Calculated properties

compound; symmetry; system; method; E_vac − E_CBM [eV]
Hg2 Te3 Zn1; Cc; (010) face, thickness t = 6.8 Å; DFT (PBEsol); 3.9